reaction CoO(Cp)* → CoO* + (Cp)* on Co(0001)
functional: rev-vdW-DF2
remark: this method puts whole depositions too far uphill
reaction energy (each species adsorbed separately): 0.41 eV

monoclinic HfO₂, Fe interstitial (Feᵢ)
functional: r2SCAN with HSE06 band edges
remark: a lower state may be missing; less sure for a partly filled d or f shell; a charge may not be stable; the host's gap may be too narrow
transition level above valence band (-1/-2): 5.40 eV
transition level below conduction band (-1/-2): 0.28 eV

amorphous Y2Si2O7, reaction Y-O + H2O → Y-OH + H-O of one molecule with one Y-O bond, at one 2.19 Å bond picked as typical, with the attacked Y bonded to 7 O, and the leaving O to 1 Si and 2 Y at angles of 108° and 141° to the bond
functional: r2SCAN on r2SCAN+rVV10 geometries
remark: not checked against measurements; a learned potential made the glass; other bonds change too; the search is unsure in glasses with a metal
energy of the molecule beside the bond before it reacts (relative to the free gas and the empty glass): 0.53 eV

amorphous Al₂O₃ with 7.2 OH per 100 Å² of surface, reaction O-H* + Hf(OtBu)4 → O-Hf(OtBu)3* + tBuOH (Hf(OtBu)4 = tetrakis(tert-butoxo)hafnium), slab cell with a surface area of 2.22 nm²
functional: r2SCAN+rVV10
remark: this method missed its lab check on barriers; an approximate top, which may be no true saddle; includes a surface proton's move; one patch of a glass that a learned potential made; other bonds change too; the slab has a lower form
activation barrier (from the adsorbed state): 0.23 eV

a-In–Ga–Zn–O with cation ratio In:Ga:Zn = 1:2:1, O atom (bonded to 2 Ga and 1 Zn; 2.58 Å from the defect) at interstitial H (charge +1; as a hydroxyl; nearest metals Zn at 2.5 Å, Zn at 2.5 Å, Zn at 2.5 Å, Ga at 3.2 Å and Ga at 3.2 Å)
functional: DFT-r2SCAN
remark: such values missed their lab check; a learned potential made the glass
quadrupole coupling C_Q of ¹⁷O: 4.97 MHz
field-gradient asymmetry η: 0.72

a-Si₃N₄ with 4.3 NH₂/nm² and 4.3 NH/nm², tetrakis(tert-butoxo)hafnium adsorbed on a full inhibitor layer of acetic acid (bound by AcOH + NH2* → C2H3O2* + NH3; 4.3 per nm²), less one molecule per cell,, slab cell with a surface area of 1.16 nm²
functional: transition-state theory on ωB97M-V//r2SCAN+rVV10
remark: not checked against measurements; crowded by its periodic images; one patch of a glass that a learned potential made; the slab has a lower form; with estimated vibrations
Arrhenius activation energy of molecular desorption (250 °C): 1.41 eV
log10 of the rate constant of molecular desorption in s⁻¹ (150 °C): 7.8
log10 of the rate constant of molecular desorption in s⁻¹ (250 °C): 11.0

one rhodium atom on an unsupported, defect-free monolayer of 1T-HfSe₂
functional: rev-vdW-DF2 on r2SCAN+rVV10 geometries
remark: not checked against measurements; may not be converged
barrier to pass through the sheet from where it lands: 1.41 eV

gas-phase oxidative addition Ru(acac)2(CO) + NH3 → RuH(acac)2(NH2)(CO), acac: acetylacetonate
functional: r2SCAN-D4//ωB97X-D3(BJ)
remark: the same calculation in ωB97M-V missed its lab check on activation energies
activation enthalpy at 298 K (from separated reactants, singlet path): 174.0 kJ/mol